compound & symmetry & system & functional & remark & E − E(most stable terrace site) [eV] \\
\hline
cobalt metal & #225 & atomic H adsorbate on the (111)-oriented surface, H in a mid-terrace hcp site on unreconstructed vicinal (332), coordinated to 3 terrace Co, close-packed B-type steps (triangular microfacet), terrace width 11.3 Å, one H per 7.3 Å of step & r2SCAN+rVV10 on rescaled PBEsol geometries & not checked against measurements & 0.00 \\
Cu & Fm-3m & adsorbed atomic Si on the (100) surface, unreconstructed, with the step along [011], on the vicinal (9 -1 1) surface with terraces 11.4 Å wide, one Si per 7.6 Å of step, with Si at the step, bonded to 2 Cu of the step's foot, 2 Cu of the terrace and 1 Cu of the step's edge & DFT (PBEsol) & not checked against measurements & -0.38 \\